DFT results

Task: estimate the DFT (PBEsol) result for Ca3Lu2CrFe4C10 [Amm2].
Answer: K0 137 GPa

Task: estimate the DFT (r2SCAN) result for MnCrHf4Nb2N6 [P4mm, #99].
Answer: K0 240 GPa

Q: What does DFT (PBEsol) give for MoPt2-type CrNi2 [Immm] (remark: the magnetic order is undecided)?
A: The net magnetic moment μ is 0.0 μ_B/atom.

Q: What does DFT (r2SCAN) give for Mn6IrAl [Amm2, #38]?
A: The max. atomic moment is 3.72 μ_B, the magnetisation μ0M is 0.77 T, the abs(P(EF)) is 27 % and the energy gain of the FM state over the most stable alternative spin configuration is -174 meV per magnetic atom.

Task: estimate the r²SCAN+rVV10 result for CuMoTe2S6 [P2, #3].
Answer: E_f -0.2 eV atom⁻¹

Task: estimate the spin-polarised G₀W₀@HSE06 result for Na4NbO5 [P-1, #2] (start: HSE06).
Answer: energy of the lowest unoccupied d state relative to the CBM (G0W0 on HSE06) 3.50 eV

Q: What does DFT (r2SCAN) give for PdTaBO6 [Pna2_1, #33]?
A: The V/N is 10 Å³ per atom.

Q: What does r²SCAN+rVV10 give for Y2Cr2S5 [Pca2_1, #29]?
A: The max. atomic moment is 3.42 μ_B, the magnetisation μ0M is 0.00 T and the energy gain of the FM state over the most stable alternative spin configuration is -27 meV per magnetic atom.

Task: estimate the DFT (r2SCAN) result for RbSrSi2NH6F22 [P1].
Answer: E_f -2.3 eV atom⁻¹

Task: estimate the DFT (r2SCAN) result for the (121) facet of zinc aluminum sulfide (ZnAl2S4) [I-4, #82].
Answer: surface energy γ 0.8 J m⁻²

Task: estimate the DFT (r2SCAN) result for Ag4AlVO6 [Pmn2_1, #31].
Answer: V/N 14 Å³ per atom

Q: What does DFT (r2SCAN) give for MnRu2 [Cmcm, #63]?
A: The V/N is 13 Å³ per atom.

Task: estimate the r²SCAN+rVV10 result for InGa3S6 [P31].
Answer: E_f -0.8 eV atom⁻¹

Q: What does DFT (r2SCAN) give for SrPtAs [P63/mmc]?
A: The net magnetic moment μ is 0.0 μ_B/atom.

Task: estimate the DFT (r2SCAN) result for Zr3O [Cccm, #66].
Answer: density 6.72 g cm⁻³, E_coh 6.49 eV atom⁻¹ and N(EF) 0.579 per eV per atom

Q: What does hybrid DFT (HSE06) give for Be4SiC3 [I-4m2, #119]?
A: The calculated band gap is 1.7 eV.